- sapphire (Al2O3), phosphorus incorporated on the oxygen sublattice (P_O), charge +1, C1 symmetry: RPBE at r2SCAN's lattice length of the defect's P-O bond 1.874 Å